## monoclinic HfO2 (-111) surface after fluorination (18.3 × 10¹⁴ F atoms/cm²), surface Hf atom (bonded to 4 O and 4 F; 2.4 Å below the adsorbate-free surface's top heavy atom; one of 3 alike) beside intact adsorbed Ta(NMe2)5, 0.76 nm⁻² coverage
HSE06 ΔSCF on r2SCAN+rVV10 geometries results
remark: its lab check passed, but had no case like this; the surface is metastable, as it has a lower form; a bond of the surface opens; less sure, as electrons probably drifted into a level that the hole pulls down; less sure for a transition metal in a compound
core-level Hf 4f7/2 binding-energy shift (relative to the substrate's own line): 0.80 eV

## InP (indium phosphide) in F-43m, ordered alloy with Si on 1 of 8 In sites, neutral In7SiP8 supercell, space group F-43m, uniaxial tension along [111], all other stress components relaxed
PBEsol results
remark: not checked against measurements; earlier instabilities weren't tested
ideal tensile strength (first peak of the true stress): 11.4 GPa
engineering tensile strain at the peak stress: 16.2 %
change in the ideal tensile strength from the pure host's: -9.2 %

## a bilayer of BiTeI (I-Bi-Te from the bottom) on BiTeI (Te-Bi-I from the bottom) in AbC AcB stacking, sites lettered from the bottom, anions in capitals
optB86b-vdW results
remark: not checked against measurements
electrostatic potential step (vacuum above minus below): 5.7 mV
interlayer shear mode of rigid layers: 10.4 cm-1
interlayer breathing mode of rigid layers: 20.9 cm-1
mean electrostatic potential at the upper layer's atoms minus the lower's: 5.8 mV

## interstitial H near the interface of pseudomorphic In0.5Ga0.5P on GaAs(001), 5.3 Å into the In0.5Ga0.5P from interface 1, bonded to 1 P at charge +1, bonded to 1 Ga at charge -1
HSE06 results
remark: one site in one model; a metastable level; its depth differs with its charge; this method missed its lab check
transition level above valence band of GaAs (+1/0): 1.22 eV
transition level below conduction band of GaAs (+1/0): 0.03 eV
transition level above valence band of In0.5Ga0.5P (+1/0): 1.57 eV
transition level below conduction band of In0.5Ga0.5P (+1/0): 0.19 eV
transition level above valence band of GaAs (0/-1): 0.50 eV
transition level below conduction band of GaAs (0/-1): 0.75 eV

## monoclinic HfO2(010) between W(110) electrodes with 5.6 more O per nm², W atom (bonded to 1 H at 1.87 Å and 10 W at 2.61 to 3.27 Å; bonded to the added H; in the electrode's outer plane) at H on O's site (1.8 Å into the monoclinic HfO2(010) from the electrode's outer plane) in a stack
r²SCAN results
remark: one small model of the interface; includes a wider rearrangement of the stack
Bader charge of W (ground state): 0.19 e

## bare (110) surface of RuAl, ordered monolayer of the alkyne C6H10 (R-C≡CH → RCC* + ½ H2, R = butyl)
r2SCAN+rVV10 on rev-vdW-DF2 geometries results
remark: this kind of calculation missed its lab check; r2SCAN+rVV10's magnetism here may be an artefact
packing density with the lowest energy per molecule (out of 3.19, 3.99 and 5.32): 3.99 molecules/nm²

## beta-Ga2O3, Be-on-Ga substitution, charge 0, at a 4-fold site of Ga, Cs symmetry, atom: the defect's Be, with 4 O as neighbours
r²SCAN results
single-atom (Einstein) wavenumber (stiffest axis, with all other atoms held): 689 cm-1
single-atom (Einstein) wavenumber (middle axis, with all other atoms held): 630 cm-1
single-atom (Einstein) wavenumber (softest axis, with all other atoms held): 367 cm-1

## reaction SiH3N(CH3)2* → SiH2N(CH3)2* + H* on Si-terminated MnP-type RhSi(011) (axes b < a < c) precovered with 3.8 CH2CHCH2 per nm², surface cell area 1.58 nm²
rev-vdW-DF2 results
remark: this method missed its lab check on clean surfaces' barriers; the layer has a lower arrangement that the search missed; the layer rearranges into a higher form than its reference, and a lower one may exist
energy of the transition state less that on the clean surface, both relative to the gas: 1.06 eV

## CH3-terminated Si(111), one impact of a neutral 25 eV Ar atom, vertical incidence, aimed 0.1 Å from the highest Si, line passing 0.96 Å from an H at z = +2.3 Å and 0.99 Å from an H at z = +2.3 Å (z up from the top), slab 0 K
PBEsol on r2SCAN geometries results
remark: not checked against measurements; a longer run might end differently; one trajectory, not a mean
lasting energy change (of the relaxed slab and whatever left it, at rest, over the untouched slab and the free projectile): 5.20 eV

## NiGa in Pm-3m, (100) surface, 17.3 Å slab, relaxed in the 1×1 cell, cut between atomic planes 1.44 Å apart, with Ga outermost on one side and Ni on the other, on the side cut with Ni outermost, for the Ga atom 1.23 Å below the outermost atom
r²SCAN results
remark: r2SCAN probably overstates the clean faces' magnetism
outward displacement from the bulk site: 0.05 Å
lateral displacement from the bulk site: 0.00 Å
Bader charge: 0.35 e
shortest Ga-Ni distance: 2.379 Å

## gas-phase oxidative addition IrCp(CO) + Cl2 → IrCpCl2(CO)
ωB97M-V//ωB97X-D3(BJ) results
remark: this method missed its lab check on transition metals' reaction enthalpies; strong spin-orbit coupling is left out
reaction enthalpy at 298 K: -402.3 kJ/mol
Gibbs energy of reaction at 100 °C and 1 bar: -343.9 kJ/mol
Gibbs energy of reaction at 200 °C and 1 bar: -328.0 kJ/mol
Gibbs energy of reaction at 300 °C and 1 bar: -312.2 kJ/mol
Gibbs energy of reaction at 400 °C and 1 bar: -296.4 kJ/mol

## Al7BN8 in Cm, Se on N's site, an ordered alloy, on the 2a site with 1 B + 3 Al neighbours at a mean 1.83 Å
HSE06 results
remark: this charge state isn't settled
distance from the Se atom to its nearest neighbour, B (charge +1): 2.08 Å
displacement of the Se atom from the lattice site (charge +1): 0.07 Å
distance from the Se atom to its nearest neighbour, B (charge -1): 2.06 Å
displacement of the Se atom from the lattice site (charge -1): 0.02 Å

## amorphous gallium-zinc oxide (1:1 Ga:Zn), Zn atom (bonded to 4 O; 3.80 Å from the defect) at an O vacancy holding two H (charge +2; as one H on metal and a hydroxyl; the missing O was bonded to 2 Ga and 1 Zn; nearest metals Zn at 1.7 Å, Ga at 1.8 Å, Ga at 3.0 Å, Ga at 3.1 Å and Ga at 3.6 Å)
r²SCAN results
remark: not checked against measurements; a learned potential made the glass; includes a lasting rearrangement of the glass; without the cell's charged background, about 0.2 eV higher per unit of positive charge; with the core hole its sign may differ
initial-state Zn 1s binding-energy shift (relative to its element's mean in the defect-free film): -0.36 eV
initial-state Zn 1s binding-energy shift (relative to the same atom without the defect): 0.00 eV

## a Si dangling bond (backed by two O and one Si) with added S near the interface of SiO2 on Si0.75Ge0.25(110) strained to Si, 1.4 Å into the amorphous SiO2 from interface 1
HISS results
remark: one site in one model; shallow levels aren't counted; a lower structure may be missing; the passivant also bonds to other atoms
stable charge with the Fermi level at the VBM of Si0.75Ge0.25: 1 e
stable charge with the Fermi level at the CBM of Si0.75Ge0.25: -1 e

## aqueous cleavage of the Si-N bond of Si(OPO(OH)2)(OH)2-NHSiH3 (a cluster model of nitride in phosphoric acid) by OH⁻ with N(CH3)4⁺, associative alternative to the most favorable pathway found, 1 M etchant as a preformed complex, 3 added explicit waters
PBE0-D3(BJ)/SMD//B3LYP-D4 results
remark: this method missed its lab check; ωB97M-V's Si-N barriers are far below those from measured etch rates
Gibbs energy barrier at 25 °C (largest rise from the reactants or any minimum reached first): 65.5 kJ/mol

## HfSi2 (hafnium silicide) in Cmcm, cleavage on the (110) plane, C49-type, c < a < b, cut at a 0.70 Å plane spacing, symmetric Si termination
RPBE on rescaled r2SCAN geometries results
remark: not checked against measurements; may be of another magnetic state; may depend on the slab's thickness; the slab may have begun to change phase, so it may depend on the thickness
relaxed work of separation (both faces together, in the 1×1 cell): 3.22 J/m²

## rhombohedral LaAlO3 in R-3c, Fe-on-Al substitution
HSE06 results
remark: may be too deep; less sure for a partly filled d or f shell; r2SCAN misplaces the host's 4f levels; a charge may not be stable; the host's gap may be too narrow; this method missed its lab check
transition level above valence band (+2/+1): 0.89 eV
transition level below conduction band (+2/+1): 4.59 eV
transition level above valence band (+1/0): 0.98 eV
transition level below conduction band (+1/0): 4.50 eV

## rutile SnO2 in P42/mnm, Y on Sn's site, net spin 2 μB at charge +1 and 1 μB at charge 0
DD-r2SCAN results
remark: from an extrapolated curve; such barriers missed their lab check, and real ones can be far lower
classical capture barrier from the configuration-coordinate curves (electron capture at charge +1): 0.45 eV
Marcus capture barrier (electron capture at charge +1): 0.53 eV
classical capture barrier from the configuration-coordinate curves (hole capture at charge 0): 0.02 eV
Marcus capture barrier (hole capture at charge 0): 0.03 eV

## one Br atom on free-standing graphene with a divacancy whose 4 rim atoms are replaced by N and O in turn, at its landing site
r2SCAN+rVV10 results
remark: within the noise
harmonic wavenumber of the guest with the sheet held still (2nd highest mode): 63 cm-1
harmonic wavenumber of the guest with the sheet held still (3rd highest mode): 62 cm-1

## zincblende AlAs, O-H pair (O_As–H_i), q = 0
r²SCAN results
remark: such values missed their lab check; one k-point can split like atoms by about 0.3 eV
initial-state As 3d binding-energy shift from the perfect crystal (mean over 2 atoms 3.5 Å from the defect's centre): -0.01 eV
initial-state As 3d binding-energy shift from the perfect crystal (one atom 3.8 Å from the defect's centre, the lower in value of 2 sorts there): -0.10 eV
initial-state As 3d binding-energy shift from the perfect crystal (mean over 2 atoms 3.8 Å from the defect's centre, the higher in value of 2 sorts there): 0.12 eV
initial-state As 3d binding-energy shift from the perfect crystal (mean over 2 atoms 3.9 Å from the defect's centre): -0.07 eV
initial-state As 3d binding-energy shift from the perfect crystal (one atom 4.0 Å from the defect's centre): 0.15 eV
initial-state As 3d binding-energy shift from the perfect crystal (one atom 4.3 Å from the defect's centre): 0.08 eV

## Hf0.75Zr0.25O2:Ba (Pca2₁, 3.12% cation-site substitution, 1.56% of O sites vacant for charge balance), cell relaxed to zero stress, single Hf23Zr8BaO63 SQS, all units switched together through Pbcm, oxygen penetrating the cation planes
r²SCAN results
remark: not checked against measurements
switching barrier: 159.9 meV per formula unit
energy of the reversed state relative to the start, with the dopants left in place: -1.2 meV per formula unit
spontaneous polarization (half the charge switched along c): 65.7 μC/cm²

## the aqueous cleavage of the Ti-O bond of Ti(OH)3-OTi(OH)3 (a cluster model of TiO2) by F⁻, 3 further explicit waters, etchant at 1 mol/L, a path on which the metal first binds the new group
r2SCAN-D4/SMD//B3LYP-D4 results
remark: this method missed its lab check; the metal has fewer neighbors than in many solids, so may react far more easily than its film; the metal may hold too few waters; ωB97M-V's barriers on metals are below measured ones; forms with a further bridge, which can be much lower, were left out
Gibbs energy barrier at 25 °C (largest rise from the reactants or any minimum reached first): 49.0 kJ/mol
log10 of the Eyring rate per bond in s⁻¹ (25 °C, 1 mol/L of etchant): 4.2

## amorphous InGaZnO4 with 6.9 × 10¹⁴ OH groups/cm², reaction OH* + H2S → SH* + H2O (surface group's replacement), 1.16 nm² supercell
RPBE//r2SCAN+rVV10 results
remark: not checked against measurements; a higher saddle may lie on the way; one patch of a glass that a learned potential made; other bonds change too; the saddle covers only a later part of the step
activation barrier (largest rise from a minimum to a saddle): 0.36 eV
transition-state energy (relative to the separated reactants): 0.61 eV
overall barrier (largest rise from any state to a later one, desorption included): 0.64 eV

## added sulfur atom in amorphous Ti42Si8N50, mean of the per-cell values
r²SCAN results
remark: not checked against measurements; the glass itself settled at a site, which makes this unsure; a most stable site has a host atom moved to another place, and a lower one may have been missed; a cell of the glass isn't fully settled; a site's energy may be too low, if the glass itself settled; a learned potential made the glass
zero-point correction to the solution energy at the most stable site (from triplet S2 gas): 0.03 eV